formula  symmetry  theory  calculated minimum vertical gap between the valence and conduction bands [eV]  calculated E_g (with SOC) [eV]
Tl₃TiCl₆  P2₁/c  r2SCAN+U+rVV10  1.68  1.65